| Compound | Space group | Case | Theory | Remark | Result |
|---|---|---|---|---|---|
| (110) ThSe surface | Pm-3m, no. 221 | slab thickness = 20.4 Å | HSEsol | - | work function Φ 2.34 eV |
| MgZnSi2N4 | I-4 | - | DFT (PBEsol) | doubtful: it relaxed to a cell whose proportions differ from the given one's by over 8% | mixing energy relative to ZnSiN2 and MgSiN2 in the I-42d structure -4.191 meV per atom |
| KLi2F3 | I4/mmm | (100) surface, 9.4 Å film | DFT (PBEsol) | - | EA 0.96 eV |
| BiF3 | P-3c1 | (0001) surface, 10.7 Å film | HISS | - | computed bandgap 6.84 eV |
| TaPt2 | Pnma, no. 62 | - | HSE06 hybrid DFT | - | computed bandgap 0.00 eV |
| KZrF5 | Immm, no. 71 | neutral O_i defect, cell size N_atoms = 28 | DD-RSH-CAM | - | computed maximum gap around the Fermi energy 12.02 eV; computed energy separation between the highest filled and lowest empty states 12.02 eV |
| BiSbOS2 | Cmme, no. 67 | As_S defect (4-fold site), 1-in-12 replacement | DD-RSH-CAM | doubtful | cell spin magnetic moment 1 Bohr magnetons |
| PbMn2I6 | C2/m, no. 12 | neutral V_I defect (next to 1 Mn and 2 Pb), cell size N_atoms = 36 | RS-DDH | doubtful | computed maximum gap around the Fermi energy 1.337 eV |
| Al4PAs3 | P-4m2 | Be substituting for Al (next to 4 As), 1 in 16 | SevenNet-l3i5 (machine-learned potential) | - | energy of substitution 0.51 eV |
| V5Au | Cmmm, no. 65 | Pd_Au defect, 1-in-4 replacement | HSE06 hybrid DFT | - | density of states within about 0.4 eV of the Fermi energy 0.629 states/eV per atom |
| (100) ZrAg2 surface | I4/mmm, no. 139 | slab thickness = 7.0 Å | r2SCAN meta-GGA | - | surface energy per unit area 1.71 J/m2 |
| Ra2MgF6 | I4/mmm, no. 139 | - | HSE06 hybrid DFT | - | computed maximum gap around the Fermi energy 8.499 eV; computed energy separation between the highest filled and lowest empty states 8.499 eV |